Simulation summary

r²SCAN run on a-Ga₂O₃ with interstitial H, q = -1, d(H–Ga) = 1.54 Å, 2.15 Å, d_min(H···O) = 2.35 Å (remark: a learned potential made the glass; this method's wavenumbers just missed their lab check) finished: highest harmonic wavenumber of H = 2037 cm-1, Bader charge of H = -0.43 e
HSE06 + one-dimensional multiphonon theory run on alpha-quartz silicon dioxide, P_Si, spin state with total moment 0 μB for defect charge +1 and 1 μB for defect charge 0 (remark: one charge is never the lowest (negative U); such values missed their lab check badly, and real capture can be far faster) finished: direct multiphonon capture cross-section at 300 K (hole capture at charge 0) = 4e-24 cm², direct multiphonon capture cross-section at 450 K (hole capture at charge 0) = 4.1e-23 cm², direct multiphonon capture coefficient at 300 K (hole capture at charge 0) = 2.3e-17 cm³/s, activation energy of the capture cross-section near 300 K (hole capture at charge 0) = 0.12 eV
RPBE//rev-vdW-DF2 run on elementary step BF₂* → BF* + F* on B-covered Mo(321) with 23.4 preadsorbed B atoms per nm², lateral cell area: 1.11 nm² (remark: not checked against measurements; the surface itself rearranges; the layer rearranges into a lower form than its reference; the layer has a lower arrangement that the search missed) finished: reaction energy (each species adsorbed separately) = 0.30 eV
r2SCAN+rVV10 run on initially bare cubic TaN(100), after replacing 1.3 N per nm² by O, A = 0.77 nm² per surface cell (remark: a rebuilt layer, which a real surface needn't reach; from a provisional projection; r2SCAN+rVV10's magnetism here may be an artefact; the starting surface has a lower form) finished: mean O-Ta ICOHP (added O bonded to 1 Ta) = -12.51 eV, mean O-Ta bond order ICOBI (added O bonded to 1 Ta) = 1.98
PBEsol on r2SCAN geometries run on orthorhombic molybdenum hemicarbide (space group Pbcn), Cu_C, chemical potentials bounded by the elemental phases or spontaneous vacancy formation, competing compounds not considered (remark: not checked against measurements) finished: solution energy (Mo-rich, Cu from bulk Cu) = 4.10 eV, solution energy (C-rich, Cu from bulk Cu) = 4.70 eV
ωB97M-V without VV10//ωB97X-D3(BJ) run on gaseous ZrCl(NH2), name: amidochlorozirconium (remark: a ground state's spin is unsure) finished: dipole moment = 3.17 D
ωB97M-V//r2SCAN+rVV10 run on crystalline NiCl₂ (space group R-3m), etch reaction NiCl2(s) + en(g) → NiCl2(en)(g) (en = ethylenediamine) (remark: only r2SCAN+rVV10 has a lab check's verdict) finished: overall reaction energy per atom removed = 0.28 eV
harmonic transition-state theory on rev-vdW-DF2 run on the reaction CCHCH2CHCCHCH2CO* → CCHCH2CHCCCH2CO* + H* on Ir(111) (remark: this method missed its lab check on barriers) finished: log10 of the forward rate constant in s⁻¹ (200 °C) = 8.1, log10 of the forward rate constant in s⁻¹ (300 °C) = 9.1, log10 of the forward rate constant in s⁻¹ (400 °C) = 9.8, log10 of the backward rate constant in s⁻¹ (300 °C, per site at unit coverages) = 6.7
r2SCAN+rVV10 run on Sr₅Ti₄O₁₃ member of the Ruddlesden-Popper homologous series, (001) film at -0.5% biaxial strain, space group Ccce, the ideal Ruddlesden-Popper cell's axes a ≤ b (remark: not checked against measurements) finished: lattice constant a = 3.873 Å, lattice constant b = 3.873 Å, lattice constant c = 36.016 Å, volume per formula unit = 270.17 Å³, mean bond angle at the anions that join octahedra = 175.9 degrees
PBE0-D3(BJ)//ωB97X-D3(BJ) run on gaseous ZrH, name: zirconium monohydride (remark: not checked against measurements; a ground state's spin is unsure) finished: vertical ionization energy = 6.67 eV, adiabatic ionization energy = 6.66 eV, vertical electron affinity = 0.60 eV, adiabatic electron affinity = 0.62 eV
r²SCAN run on wurtzite aluminium nitride (space group P6₃mc), hafnium–vacancy pair moving on the aluminum sublattice, path: the lowest for long-range travel, charge -2 (remark: not checked against measurements) finished: migration barrier = 3.00 eV
r²SCAN run on the Σ19 (331)[1-10] symmetric tilt grain boundary in CsCl-type IrAl finished: shortest Al-Al distance = 2.63 Å, shortest Al-Ir distance = 2.40 Å, shortest Ir-Ir distance = 2.70 Å
r2SCAN+rVV10 run on bare Al(111), band of the symmetric Hf-Cl stretch of Cl bonded to Hf (one mode per cell) at the reacting site after the step HfCl4 → HfCl3* + Cl*, 1.1 nm² cell (remark: not checked against measurements; the product may have lower forms) finished: infrared intensity (per cell, field normal to the surface) = 15 km/mol
PBEsol run on HfO₂ with the monoclinic P21/c structure, In acceptors on 6.25% of the cation sublattice, O-site vacancies (1.56%) providing charge compensation, zero stress, one Hf₃₀In₂O₆₃ special quasirandom structure (SQS) (remark: not checked against measurements) finished: mean optical permittivity = 4.92
ωB97X-D3(BJ) run on the transition state of the gas-phase oxidative addition Rh(acac)(CO) + CH3CH2I → Rh(C2H5)(acac)I(CO), singlet path; acac: acetylacetonate finished: C-I distance (breaking bond) = 2.39 Å, C-I Mayer bond order (breaking bond) = 0.67, Rh-C distance (forming bond) = 2.44 Å, Rh-C Mayer bond order (forming bond) = 0.36, Rh-I distance (forming bond) = 2.59 Å, Rh-I Mayer bond order (forming bond) = 0.72
HSE06 run on α-gallium(III) nitride, V_Ga-O_N complex, charge 0, spin 1, about Cs symmetry, nucleus: N with 3 Ga at 1.92 to 1.93 Å, with the most spin, mean of 2 alike (remark: the ground state is unsure) finished: isotropic ¹⁴N hyperfine coupling a = 18.2 MHz, axial ¹⁴N hyperfine coupling b (A∥ = a + 2b) = 19.0 MHz, quadrupole coupling eQVzz/h of ¹⁴N = 4.17 MHz, field-gradient asymmetry η = 0.04, net spin on the atom (in its Voronoi cell) = 0.839 electrons, net s spin on the atom (in its PAW sphere) = 0.023 electrons
PBE0-D3(BJ)//ωB97X-D3(BJ) run on cleavage of the GeO–Cl bond in gas-phase GeOCl (remark: not checked against measurements) finished: bond dissociation energy at 0 K = 1.61 eV
optB88-vdW on rev-vdW-DF2 geometries run on bare (0001)-oriented ruthenium surface, ordered monolayer of the carboxylic acid C5H10O2 (R-COOH → RCOO* + ½ H2, R = butyl), 3.97 molecules/nm², 1 per cell (remark: not checked against measurements; noisy by about 0.05 eV) finished: work function of the uncoated surface = 5.32 eV
r2SCAN+rVV10 + harmonic transition-state theory on rescaled rev-vdW-DF2 geometries and vibrations run on outward diffusion of H at the Nb(110) surface, 1.6 H atoms/nm², from its most stable site 2.15 to 4.3 Å deep to that up to 2.15 Å deep, no tunneling finished: log10 of the rate constant in s⁻¹ (200 °C) = 9.7, log10 of the rate constant in s⁻¹ (300 °C) = 10.4, log10 of the rate constant in s⁻¹ (400 °C) = 10.8
HSE06 on r2SCAN geometries run on indium gallium oxide (amorphous, 3 In per 1 Ga), Ga atom (bonded to 4 O; 3.00 Å from the defect) at an O vacancy (charge 0; the missing O was bonded to 2 In and 1 Ga; nearest metals Ga at 1.6 Å, In at 2.2 Å, In at 2.6 Å, Ga at 3.0 Å and In at 3.6 Å) (remark: such values missed their lab check; a learned potential made the glass; the sign means little, as η is near 1) finished: quadrupole coupling C_Q of ⁷¹Ga = 11.3 MHz
r²SCAN run on vacant O site in amorphous In–Ga–Zn oxide (In:Ga:Zn = 1:2:1), averaged over O sites with 1 In + 2 Ga neighbours (remark: a learned potential made the glass; not checked against measurements) finished: energy relative to the average O site (charge +2) = 0.11 eV
PBEsol (partly with r2SCAN force constants) + T-matrix run on 4H-SiC (space group P63mc), Pt on C's site, 4H polytype, quasi-cubic (k) C site, neutral (remark: not checked against measurements; from a small supercell, whose images affect the defect strongly) finished: resonant phonon-scattering frequency = 3.0 THz
HSE06 run on amorphous indium gallium zinc oxide (In:Ga:Zn = 5:1:6 in atomic ratio) with interstitial hydrogen, mean value over the sites (remark: a learned potential made the glass; not checked against measurements; in r2SCAN it would probably ionise first at some sites) finished: lowest single-hop barrier (charge -1, H moves among the metals) = 0.80 eV
r2SCAN+rVV10//rev-vdW-DF2 run on SiCl₂I₂* ⟶ SiClI₂* + Cl* dissociation on the mixed Ru/Si-terminated (110) facet of RuSi (CsCl type) (remark: the same calculation in rev-vdW-DF2 missed its lab check; the path may rise further; it probably has a faster way to split; only an estimate, as no saddle converged; further bonds break past the saddle) finished: activation barrier from the adsorbed reactant = 0.06 eV, energy of the transition state relative to the gas-phase reactant = -1.10 eV